Calculated properties

sodium manganese trichloride [R-3] (+3% biaxial strain in the (11-20) plane, other dimensions held) was studied in r2SCAN meta-GGA, where its lowest zone-center optical phonon frequency (negative if imaginary) equals 84.08 cm^-1.

Within TM, Ba2Zn2SiPb [P-6m2] is found to have a mean density of states in a window of roughly ±0.2 eV centred on EF of 0.371 states/eV per atom.